Within ωB97X-D3(BJ), gaseous YCp2Br⁻ (doublet, anion of: bromobis(cyclopentadienyl)yttrium) is found to have a Hirshfeld partial charge on yttrium of 0.29 e, a Hirshfeld charge per Cp ligand of -0.44 e, a Hirshfeld partial charge on bromine of -0.42 e, an Y Hirshfeld spin population of 0.67, a Hirshfeld spin population on each cyclopentadienyl ligand of 0.16 and a Br Hirshfeld spin population of 0.02.